{"compound": "Ni7AgIn4", "space_group": "Imm2, #44", "system": "pressurized to 7.5 GPa", "method": "r²SCAN", "longest distance from Ni to its first shell of neighbours [Å]": 2.960, "change in volume [%]": -4.552}
{"compound": "Co2Ni3Al3", "space_group": "Amm2, #38", "method": "GGA-PBEsol", "longest distance from Ni to its first shell of neighbours [Å]": 2.945}
{"compound": "Ni2In", "space_group": "Cmcm, #63", "system": "-1.5% [100] uniaxial strain", "method": "r²SCAN", "longest distance from Ni to its first shell of neighbours [Å]": 2.887, "mean transverse strain [%]": 0.672}
{"compound": "NiPdIn2", "space_group": "Pmm2, #25", "system": "(001) plane strained biaxially by -0.5%", "method": "r²SCAN", "longest distance from Ni to its first shell of neighbours [Å]": 3.198, "strain normal to the (001) plane [%]": 0.504}
{"compound": "MoNiAg2Al6", "space_group": "Amm2, #38", "system": "pressurized to 3 GPa", "method": "r²SCAN", "longest distance from Ni to its first shell of neighbours [Å]": 2.813, "change in volume [%]": -2.261}
{"compound": "NbNi2Al8", "space_group": "Immm, #71", "method": "r²SCAN", "longest distance from Ni to its first shell of neighbours [Å]": 2.713}
{"compound": "RhNiAgIn3", "space_group": "Amm2, #38", "system": "(001) plane strained biaxially by +2%", "method": "r²SCAN", "longest distance from Ni to its first shell of neighbours [Å]": 2.868, "strain normal to the (001) plane [%]": -1.931}
{"compound": "Co2PtNi", "space_group": "Amm2, #38", "system": "(100) plane strained biaxially by -4.5%", "method": "GGA-PBEsol", "longest distance from Ni to its first shell of neighbours [Å]": 2.562}
{"compound": "PdCo2Pt5Ni2", "space_group": "P2/m", "system": "+2% uniaxial strain along [100]", "method": "r²SCAN", "longest distance from Ni to its first shell of neighbours [Å]": 2.763, "mean transverse strain [%]": -0.531}
{"compound": "Pt7Ni5", "space_group": "Pmm2, #25", "method": "GGA-PBEsol", "longest distance from Ni to its first shell of neighbours [Å]": 2.809}
{"compound": "PdNi3B2", "space_group": "Fmm2, #42", "system": "+1% [100] uniaxial strain", "method": "r²SCAN", "longest distance from Ni to its first shell of neighbours [Å]": 2.209, "mean transverse strain [%]": -0.280}
{"compound": "Nb6Cr5Ni", "space_group": "Immm, #71", "system": "-3.6% [001] uniaxial strain", "method": "r²SCAN", "longest distance from Ni to its first shell of neighbours [Å]": 2.737, "mean transverse strain [%]": 1.485}
{"compound": "Co3Ni7", "space_group": "Amm2", "system": "+1% uniaxial strain along [100]", "method": "GGA-PBEsol", "longest distance from Ni to its first shell of neighbours [Å]": 2.478, "mean transverse strain [%]": -0.350}
{"compound": "Mn2FeCo4Ni5", "space_group": "Pmm2, #25", "system": "(001) plane strained biaxially by -1.5%", "method": "GGA-PBEsol", "longest distance from Ni to its first shell of neighbours [Å]": 2.492, "strain normal to the (001) plane [%]": 1.672}
{"compound": "MnNiV2O7", "space_group": "C2, #5", "system": "-1.5% [001] uniaxial strain", "method": "r²SCAN", "remark": "not the ground state", "longest distance from Ni to its first shell of neighbours [Å]": 2.075, "mean transverse strain [%]": 0.634}
{"compound": "SrIrNi", "space_group": "Imma, #74", "system": "-0.8% [100] uniaxial strain", "method": "r²SCAN", "longest distance from Ni to its first shell of neighbours [Å]": 2.694, "mean transverse strain [%]": 0.319}